Simulation summary

[mBEEF] Ti2TaNbAl11Hg (space group No. 123): DOS near EF (about ±0.4 eV) = 0.424 states/eV per atom
[PBEsol] TiFeSi (space group P-62m): DOS near EF (about ±0.4 eV) = 0.661 states/eV per atom, spin polarization around the Fermi energy = 33.10 %, maximum spin magnetic moment on a single atom = 0.871 Bohr magnetons
[LDA] molybdenum mononitride (space group No. 194), neutral Mo monovacancy (site 1 of 2), simulation box of 32 atoms: DOS near EF (about ±0.4 eV) = 0.380 states/eV per atom
[r2SCAN] B2 NiMn (space group No. 221), Ag substituting for Mn, 1 out of 16: DOS near EF (about ±0.4 eV) = 0.435 states/eV per atom, spin polarization around the Fermi energy = -28.00 %, total magnetic moment per cell = 71.64 Bohr magnetons, maximum spin magnetic moment on a single atom = 3.868 Bohr magnetons